First-principles data

Cd<sub>3</sub>STe<sub>2</sub> (space group Imm2, No. 44) (-2% biaxial strain in the (001) plane) was studied in r²SCAN+rVV10, where its volume per atom equals 31 A^3/atom. Cu<sub>3</sub>Ni<sub>2</sub>Zr (space group P6/mmm, No. 191) was studied in r2SCAN, where its formation energy from the elements equals -0.2 eV per atom. Within PET-OMAD-S+D3(BJ) (machine-learned potential), ZnCd<sub>2</sub>Mg<sub>2</sub>S<sub>5</sub> (space group P1, No. 1) (P1 order with 55% unlike pairs) is found to have a volume per atom of 22 A^3/atom. Within EAM (force field), Co<sub>3</sub>Mo<sub>2</sub> (space group R-3m, No. 166) (remark: without LO-TO splitting) is found to have a top zone-centre optical mode of 251 1/cm. Within PET-MAD-S 1.6 (machine-learned potential), Li4SrAs2 (space group R-3m) is found to have a softest optical mode frequency at q = 0 (negative if unstable) of 90.83 1/cm. Within r²SCAN+rVV10, CrCu<sub>2</sub>Se<sub>4</sub> (space group Ama2, No. 40) (remark: doubtful: it includes the strain energy of another functional's geometry) is found to have an energy per atom referenced to the I-42m atomic arrangement of 111.2 meV atom⁻¹. NbHfSe<sub>4</sub> (space group P-3m1, No. 164) was studied in optB88-vdW, where its volume per atom equals 24 A^3/atom. CrPSe4 (space group C2/m) was studied in HSE06, where its net magnetization equals 0.4 Bohr magnetons per atom. CoNbTa<sub>2</sub>Zr<sub>2</sub> (space group C2/m, No. 12) (-1% uniaxial strain along [001]) was studied in r2SCAN, where its volume per atom equals 19 A^3/atom. C<sub>4</sub>H<sub>3</sub>Cl<sub>2</sub>NS (space group P2<sub>1</sub>/c, No. 14) (at 1.5 GPa) was studied in rVV10, where its hole effective mass (harmonic mean over directions) equals 2.159 m0. Within r2SCAN, MgGeAl<sub>2</sub>In<sub>2</sub>Se<sub>8</sub> (space group Cm, No. 8) (on the lattice of MgGeAl2In2S8) is found to have an average nearest-neighbor distance of 2.410 angstrom and an average Se-site bond length (first coordination sphere) of 2.527 angstrom. Within SevenNet-l3i5 (machine-learned potential), Zr<sub>3</sub>P<sub>4</sub> (space group I-43d, No. 220) is found to have a bulk modulus B<sub>0</sub> of 150 GPa.